Task: estimate the PBE result for WHfIr2O8 (tungsten hafnium iridium oxide) (space group Pmmm) (fixed WRuIr2O8 cell).
Answer: computed bandgap energy 0.00 eV

Q: What does PET-OMat-S+D3(BJ) (machine-learned potential) give for Hg2ZnSe3 (mercury zinc selenide) (space group I-4m2)?
A: The bulk modulus B_0 is 52 GPa.

Task: estimate the PBE result for rock-salt SnTe (+2.25% biaxial strain parallel to (0001)).
Answer: strain energy 5.605 meV atom⁻¹ and average in-plane stress (σ_xx + σ_yy)/2 (tensile > 0) 1.287 GPa

Q: What does rev-vdW-DF2 give for Zn3SeTe2 (space group I-4m2) (+2.4% axial strain along [001] at fixed cross-section)?
A: The electron band mass is 0.07 mₑ.